Calculated properties

Crystal	Symmetry	Case	Theory	Remark	Result
Au5Sn	R32	-	r²SCAN+rVV10	-	electronic DOS in a window of about ±0.2 eV centered on the Fermi energy 0.260 states/eV per atom
AgZnSc₄Mg₄	Cmmm	-	BEEF-vdW	-	electronic DOS in a window of about ±0.2 eV centered on the Fermi energy 1.169 states/eV per atom
InCuAgSc	F-43m	-	HSE	-	electronic DOS in a window of about ±0.2 eV centered on the Fermi energy 0.286 states/eV per atom; mean Fermi velocity ⟨vF⟩ 7.700 10⁵ m/s
WHfS₂Se₂	C2/m	on the lattice of HfTiS2Se2	r²SCAN+rVV10	-	electronic DOS in a window of about ±0.2 eV centered on the Fermi energy 0.641 states/eV per atom
Fe₂Ca₃O₅	Immm	-	GGA-PBEsol	-	electronic DOS in a window of about ±0.2 eV centered on the Fermi energy 0.391 states/eV per atom; spin polarization ratio near the Fermi energy -66.21 %
V4CN3	Cmm2	on the lattice of Ta4CN3	revTPSS	-	electronic DOS in a window of about ±0.2 eV centered on the Fermi energy 0.777 states/eV per atom
A15 V3Sb	Pm-3n	-	rSCAN	-	electronic DOS in a window of about ±0.2 eV centered on the Fermi energy 0.538 states/eV per atom
CdSrO₂	P4/mmm	on the lattice of SrCuO2	HSE	-	electronic DOS in a window of about ±0.2 eV centered on the Fermi energy 0.117 states/eV per atom
Fe₄Y₂Si₃Ge	Amm2	-1.2% biaxial strain in the (001) plane	r²SCAN	-	electronic DOS in a window of about ±0.2 eV centered on the Fermi energy 0.892 states/eV per atom; ΔE vs. the undeformed cell 3.937 meV per atom; average in-plane stress (σxx + σyy)/2 (tensile > 0) -3.333 GPa
TaNbPdNi	P4mm	-	rSCAN	-	electronic DOS in a window of about ±0.2 eV centered on the Fermi energy 0.596 states/eV per atom; mean Fermi velocity ⟨vF⟩ 3.966 10⁵ m/s
InAg₂Lu	Fm-3m	-	WC	-	electronic DOS in a window of about ±0.2 eV centered on the Fermi energy 0.353 states/eV per atom; mean Fermi velocity ⟨vF⟩ 7.705 10⁵ m/s
SnCuBa	P4/nmm	-	r²SCAN+SOC	-	electronic DOS in a window of about ±0.2 eV centered on the Fermi energy 0.581 states/eV per atom
AuCuIn₂	Amm2	-	MS-B86bl	-	electronic DOS in a window of about ±0.2 eV centered on the Fermi energy 0.336 states/eV per atom
Ca2Cu2NAs	P-6m2	-	DFT-LDA	-	electronic DOS in a window of about ±0.2 eV centered on the Fermi energy 0.134 states/eV per atom
GaIn₃	Pm-3m	on the lattice of In3Sn	HSE	doubtful	electronic DOS in a window of about ±0.2 eV centered on the Fermi energy 0.527 states/eV per atom; mean Fermi velocity ⟨vF⟩ 11.72 10⁵ m/s
TiTa₂C₃	I4/mmm	-	HSE	-	electronic DOS in a window of about ±0.2 eV centered on the Fermi energy 0.255 states/eV per atom
V₂TiS₃Se₃	P3m1	-	vdW-DF-cx	-	electronic DOS in a window of about ±0.2 eV centered on the Fermi energy 0.456 states/eV per atom; spin polarization ratio near the Fermi energy 12.47 %; maximum spin magnetic moment on a single atom 0.873 μB
WVO₅	Amm2	-	HSE	-	electronic DOS in a window of about ±0.2 eV centered on the Fermi energy 0.015 states/eV per atom; maximum spin magnetic moment on a single atom 0.882 μB
GaInTe	P3m1	+2% uniaxial strain along [0001]	HISS+SOC	-	electronic DOS in a window of about ±0.2 eV centered on the Fermi energy 0.253 states/eV per atom; mean Fermi velocity ⟨vF⟩ 8.612 10⁵ m/s; ΔE vs. the undeformed cell 0.662 meV per atom; tension-positive uniaxial stress 0.316 GPa
AlCu₂Ir	I4/mmm	-	WC	-	electronic DOS in a window of about ±0.2 eV centered on the Fermi energy 0.514 states/eV per atom; mean Fermi velocity ⟨vF⟩ 5.188 10⁵ m/s
Al₂MgSrGe₂	P-3m1	-	HSE	-	electronic DOS in a window of about ±0.2 eV centered on the Fermi energy 0.252 states/eV per atom
Mn₃Nb₂Si	R-3m	-	r²SCAN+rVV10	-	electronic DOS in a window of about ±0.2 eV centered on the Fermi energy 0.805 states/eV per atom; spin polarization ratio near the Fermi energy 4.53 %; maximum spin magnetic moment on a single atom 1.853 μB
TiNiAl2	P4/mmm	-	DFT-LDA	-	electronic DOS in a window of about ±0.2 eV centered on the Fermi energy 0.502 states/eV per atom; mean Fermi velocity ⟨vF⟩ 3.828 10⁵ m/s; Drude plasma energy ħω_p averaged over directions 4.387 eV; free-carrier plasma energy in the ab plane 4.361 eV; intraband plasma frequency ωp (E ∥ c) 4.438 eV; (ρλ)_avg over directions 11.95 10⁻¹⁶ Ω m²
corundum-type Ti₂O₃	-	-	r²SCAN	-	electronic DOS in a window of about ±0.2 eV centered on the Fermi energy 0.439 states/eV per atom
BiTaTi₂	P4/mmm	-	HSE	-	electronic DOS in a window of about ±0.2 eV centered on the Fermi energy 0.598 states/eV per atom; mean Fermi velocity ⟨vF⟩ 4.102 10⁵ m/s; G_Hill 75.71 GPa; isotropic Young's modulus in the Voigt–Reuss–Hill (VRH) scheme 192.3 GPa; C11 227.8 GPa; C12 104.7 GPa
SnGeSc2S5	R3m	-	rVV10	-	electronic DOS in a window of about ±0.2 eV centered on the Fermi energy 0.190 states/eV per atom; G_Hill 17.68 GPa; isotropic Young's modulus in the Voigt–Reuss–Hill (VRH) scheme 44.59 GPa; C11 89.63 GPa; C12 29.54 GPa; C13 19.07 GPa
In₂Ir	C2/m	-	HISS	-	electronic DOS in a window of about ±0.2 eV centered on the Fermi energy 0.298 states/eV per atom
Zr₂S₃Te	P3m1	-	DFT-LDA	-	electronic DOS in a window of about ±0.2 eV centered on the Fermi energy 0.261 states/eV per atom
Y₃ZnN	Pm-3m	-	r²SCAN	-	electronic DOS in a window of about ±0.2 eV centered on the Fermi energy 0.713 states/eV per atom; G_Hill 65.33 GPa; isotropic Young's modulus in the Voigt–Reuss–Hill (VRH) scheme 156.7 GPa; C11 180.1 GPa; C12 40.28 GPa; C44 62.45 GPa
Pd2B	Pnnm	-1% uniaxial strain along [001]	r²SCAN	-	electronic DOS in a window of about ±0.2 eV centered on the Fermi energy 0.255 states/eV per atom; ΔE vs. the undeformed cell 0.633 meV per atom; tension-positive uniaxial stress -1.639 GPa
ScAu2Ga	Fm-3m	-	r²SCAN	-	electronic DOS in a window of about ±0.2 eV centered on the Fermi energy 0.407 states/eV per atom; mean Fermi velocity ⟨vF⟩ 7.952 10⁵ m/s; Drude plasma energy ħω_p averaged over directions 6.418 eV; (ρλ)_avg over directions 10.50 10⁻¹⁶ Ω m²
ZnNbSc₂	P4/mmm	-3.6% biaxial strain in the (100) plane, other dimensions held	TPSS	-	electronic DOS in a window of about ±0.2 eV centered on the Fermi energy 0.854 states/eV per atom; mean Fermi velocity ⟨vF⟩ 3.096 10⁵ m/s